Computed values

Compound & Space group & System & Functional & Result \\
\hline
SnGe₄Se₄Te & Cm, monoclinic & neutral Teᵢ, supercell size: 30 atoms & DFT (PBEsol) & displacement d_max of the most displaced host atom 1.289 Å \\
Li₃ZnAg₃ & Amm2, orthorhombic & - & r2SCAN meta-GGA & ΔHf -0.2 eV/atom \\
Y2Pd2Si & C2/m & - & DFT (PBEsol) & DOS within ~0.4 eV of EF 0.637 states/eV per atom \\
Zr₂Sn & Pnma, orthorhombic & (001) facet, 4.6 Å slab & HSE06 hybrid DFT & vacuum work function 4.2 eV \\